{"compound": "MgRbBO3", "space_group": "P213, #198", "system": "neutral native boron interstitial (B_i), calculated in a cell of 24 atoms", "method": "vdW-DF", "net spin magnetization integrated over the cell [μB]": 1, "largest atomic spin magnetic moment [μB]": 0.297}
{"compound": "lithium hexafluorotantalate (LiTaF6)", "space_group": "R-3, #148", "system": "zinc dopant on a lithium site (Zn_Li), 1 out of 4", "method": "AM05", "net spin magnetization integrated over the cell [μB]": 1, "largest atomic spin magnetic moment [μB]": 0.259}
{"compound": "spinel nickel germanate", "system": "tin dopant on a nickel site (Sn_Ni), x_Sn = 6.25%", "method": "PBEsol", "net spin magnetization integrated over the cell [μB]": 28.07, "largest atomic spin magnetic moment [μB]": 1.529}
{"compound": "ordered In0.6Ga0.4N", "space_group": "R3m, #160", "system": "neutral vacant indium site (Va_In) (site 1 of 3), calculated in a cell of 30 atoms", "method": "TPSSh", "net spin magnetization integrated over the cell [μB]": 3, "largest atomic spin magnetic moment [μB]": 0.572}
{"compound": "V2Ni2SrO8", "space_group": "R-3, #148", "system": "sulfur dopant on an oxygen site (S_O) (4-fold site), 1 out of 32", "method": "WC", "net spin magnetization integrated over the cell [μB]": 0.000, "largest atomic spin magnetic moment [μB]": 1.418}
{"compound": "InSb", "space_group": "P3m1", "system": "As substituting for In, 1 in 18", "method": "SOGGA", "remark": "doubtful", "net spin magnetization integrated over the cell [μB]": 0.215, "largest atomic spin magnetic moment [μB]": 0.016}
{"compound": "Hg2CrCs2Br4", "space_group": "I4/mmm, #139", "system": "aluminum dopant on a mercury site (Al_Hg), 1 out of 8", "method": "HSE06", "net spin magnetization integrated over the cell [μB]": 17, "largest atomic spin magnetic moment [μB]": 3.929}
{"compound": "Pb2SnBr6", "space_group": "R-3m", "system": "neutral Pb-on-Br antisite (site 2 of 3), 36-atom cell", "method": "rVV10", "net spin magnetization integrated over the cell [μB]": 2.97, "largest atomic spin magnetic moment [μB]": 0.930}
{"compound": "calcium orthostannate (Ca2SnO4)", "space_group": "Imma, #74", "system": "vanadium dopant on a tin site, 1 out of 4", "method": "LDA", "net spin magnetization integrated over the cell [μB]": 1, "largest atomic spin magnetic moment [μB]": 1.081}
{"compound": "AlLiP2S6", "system": "selenium dopant on a phosphorus site (Se_P) in a sheet, 1 out of 8", "method": "PBEsol", "net spin magnetization integrated over the cell [μB]": 1, "largest atomic spin magnetic moment [μB]": 0.254}
{"compound": "Ge2PtSe2Te2", "system": "Ga substituting for Ge in a sheet, 1 in 10", "method": "HSE06", "remark": "doubtful", "net spin magnetization integrated over the cell [μB]": 1}
{"compound": "spinel magnesium orthogermanate", "system": "bromine dopant on an oxygen site (Br_O), 1 out of 32", "method": "PBEsol", "net spin magnetization integrated over the cell [μB]": 0.926, "largest atomic spin magnetic moment [μB]": 0.131}
{"compound": "MoTaSe2Te2", "space_group": "P3m1, #156", "system": "bromine dopant on a tellurium site (Br_Te) (site 1 of 4), 1 out of 12", "method": "r2SCAN+rVV10", "remark": "doubtful", "net spin magnetization integrated over the cell [μB]": 4.848, "largest atomic spin magnetic moment [μB]": 0.485}
{"compound": "Zn5Hg3S5Se3", "space_group": "P3m1, #156", "system": "iodine dopant on a selenium site (I_Se) (next to 4 Hg), 1 out of 9", "method": "PBEsol", "remark": "doubtful: the moment doesn't fit the electron count, so bands are partly filled on this k-mesh", "net spin magnetization integrated over the cell [μB]": 0.529, "largest atomic spin magnetic moment [μB]": 0.028}
{"compound": "MnCaBaTe3", "space_group": "Cmcm, #63", "system": "neutral calcium-on-barium antisite (Ca_Ba), calculated in a cell of 36 atoms", "method": "r2SCAN", "remark": "not the ground state", "net spin magnetization integrated over the cell [μB]": 30, "largest atomic spin magnetic moment [μB]": 4.469}
{"compound": "arsenic triselenide (As2Se3)", "space_group": "C2/m, #12", "system": "niobium dopant on an arsenic site (Nb_As) (3-fold site), 1 out of 12", "method": "r2SCAN", "remark": "doubtful", "net spin magnetization integrated over the cell [μB]": 0.500, "largest atomic spin magnetic moment [μB]": 0.478}
{"compound": "eulytite (bismuth orthosilicate)", "system": "cadmium dopant on a bismuth site (Cd_Bi), 1 out of 8", "method": "r2SCAN", "net spin magnetization integrated over the cell [μB]": 1, "largest atomic spin magnetic moment [μB]": 0.067}
{"compound": "GaTiF5", "space_group": "C2/c, #15", "system": "scandium dopant on a titanium site (Sc_Ti), 1 out of 4", "method": "WC", "net spin magnetization integrated over the cell [μB]": 1, "largest atomic spin magnetic moment [μB]": 0.366}
{"compound": "In6P3AsSb2", "space_group": "Pm, #6", "system": "neutral arsenic-on-indium antisite (As_In) (site 4 of 6), calculated in a cell of 24 atoms", "method": "sX-LDA", "remark": "doubtful", "net spin magnetization integrated over the cell [μB]": 0.250, "largest atomic spin magnetic moment [μB]": 0.042}
{"compound": "orthorhombic MgSiN2", "space_group": "Pna21", "system": "Hf substituting for Mg, 1 in 8", "method": "r2SCAN+rVV10", "net spin magnetization integrated over the cell [μB]": 2, "largest atomic spin magnetic moment [μB]": 0.609}
{"compound": "AlFeCrHf", "space_group": "F-43m, #216", "system": "zinc dopant on an iron site (Zn_Fe), 1 out of 8", "method": "PBEsol", "net spin magnetization integrated over the cell [μB]": 24, "largest atomic spin magnetic moment [μB]": 2.646}
{"compound": "delafossite CuLaO2", "system": "titanium dopant on a copper site (Ti_Cu), 1 out of 8", "method": "r2SCAN+rVV10", "net spin magnetization integrated over the cell [μB]": 3}
{"compound": "gallium antimonide (GaSb)", "system": "manganese dopant on a gallium site (Mn_Ga), 1 out of 16", "method": "PBEsol", "remark": "doubtful", "net spin magnetization integrated over the cell [μB]": 4}
{"compound": "InSbSe", "system": "lead dopant on an antimony site (Pb_Sb) (site 2 of 2) in a sheet, 1 out of 12", "method": "PBEsol", "net spin magnetization integrated over the cell [μB]": 1, "largest atomic spin magnetic moment [μB]": 0.106}
{"compound": "CuAu-ordered copper indium sulfide", "system": "nickel dopant on an indium site (Ni_In), 1 out of 8", "method": "PBEsol", "remark": "doubtful: the moment doesn't fit the electron count, so bands are partly filled on this k-mesh", "net spin magnetization integrated over the cell [μB]": 1.889, "largest atomic spin magnetic moment [μB]": 0.938}
{"compound": "Zn4Zr3Se", "space_group": "I4/mcm, #140", "system": "iron dopant on a zinc site (Fe_Zn), 1 out of 16", "method": "PBEsol", "remark": "doubtful", "net spin magnetization integrated over the cell [μB]": 0.855}
{"compound": "mercuric oxide (HgO)", "space_group": "C2/c, #15", "system": "copper dopant on a mercury site (Cu_Hg), 1 out of 18", "method": "rVV10", "remark": "doubtful: it relaxed to a cell whose proportions differ from the given one's by over 8%", "net spin magnetization integrated over the cell [μB]": 1, "largest atomic spin magnetic moment [μB]": 0.520}
{"compound": "ordered Mg0.25Cd0.75Se", "space_group": "P3m1, #156", "system": "neutral vacant cadmium site (Va_Cd) (site 2 of 3), calculated in a cell of 32 atoms", "method": "LAK", "remark": "doubtful: the moment doesn't fit the electron count, so bands are partly filled on this k-mesh", "net spin magnetization integrated over the cell [μB]": 1.831, "largest atomic spin magnetic moment [μB]": 0.364}
{"compound": "CdHg2ZnTe4", "space_group": "P-42m", "system": "Sb substituting for Zn, 1 in 4", "method": "r2SCAN+D4", "remark": "doubtful", "net spin magnetization integrated over the cell [μB]": 0.244, "largest atomic spin magnetic moment [μB]": 0.075}
{"compound": "ZnLi2GeS4", "space_group": "Pc, #7", "system": "antimony dopant on a germanium site (Sb_Ge), 1 out of 4", "method": "r2SCAN+rVV10", "net spin magnetization integrated over the cell [μB]": 1, "largest atomic spin magnetic moment [μB]": 0.177}
{"compound": "indium monosulfide (InS)", "space_group": "Pnnm, #58", "system": "titanium dopant on an indium site (Ti_In), x_Ti = 25%", "method": "WC", "net spin magnetization integrated over the cell [μB]": 1, "largest atomic spin magnetic moment [μB]": 0.682}
{"compound": "Sc2InAl2N5", "space_group": "I4mm", "system": "Zr substituting for Sc (site 2 of 2), 1 in 10", "method": "r2SCAN", "remark": "doubtful", "net spin magnetization integrated over the cell [μB]": 0.330, "largest atomic spin magnetic moment [μB]": 0.060}